Task: estimate the r²SCAN+rVV10 result for trigonal Mn2GeSe5 [P-3].
Answer: volumetric mass density 5.43 g/cm3, energy above the convex hull of competing phases 35 meV atom⁻¹, cohesive energy 3.63 eV per atom and electronic DOS g(EF) 0.31 per eV per atom

Task: estimate the r²SCAN+rVV10 result for HfGeAs2 [R-3m].
Answer: formation enthalpy -0.45 eV per atom

Q: What does r²SCAN give for triclinic YGe3N3 [P1]?
A: The net spin moment is 0.00 Bohr magnetons per atom.

Q: What does r²SCAN+rVV10 give for monoclinic Ge2MoO7 [P2_1/c]?
A: The formation enthalpy is -1.93 eV per atom.

Task: estimate the r²SCAN+rVV10 result for hexagonal K18SbP5 [P-6m2].
Answer: atomic volume 35.5 Å³ per atom

Q: What does r²SCAN+U give for AgCrVO4 [P1]?
A: The formation enthalpy is -1.86 eV per atom.

Task: estimate the r²SCAN+DMFT at 600 K with a fixed double counting, paramagnetic result for orthorhombic Nb2V10Au3Hg [Fmm2] (double counting: fixed, bands: r2scan, kelvin: 600).
Answer: paramagnetic DMFT band gap 0.0 eV, DMFT mass enhancement 1.48, DMFT Sommerfeld coefficient per mole of formula units 111.4 mJ/(mol K²) and largest DMFT instantaneous local moment m_inst along the spin quantisation axis 1.98 μB

Task: estimate the r²SCAN result for monoclinic MnCo3B4 [Pm].
Answer: volumetric mass density 7.30 g/cm3, energy above the convex hull of competing phases 56 meV atom⁻¹, cohesive energy 5.55 eV per atom and electronic DOS g(EF) 0.44 per eV per atom

Q: What does r²SCAN+rVV10 give for monoclinic YBiCo2Se5 [P2_1/m]?
A: The volumetric mass density is 5.99 g/cm3, the energy above the convex hull of competing phases is 74 meV atom⁻¹, the cohesive energy is 4.17 eV per atom and the electronic DOS g(EF) is 0.15 per eV per atom.

Task: estimate the r²SCAN result for triclinic Au2HfO5 [P1].
Answer: calculated bandgap energy 1.48 eV

Q: What does r²SCAN give for orthorhombic Ni2TaSi [Cmcm]?
A: The formation enthalpy is -0.53 eV per atom.

Q: What does r²SCAN give for monoclinic MgAlGeN3 [P2_1]?
A: The volumetric mass density is 4.08 g/cm3 and the cohesive energy is 4.95 eV per atom.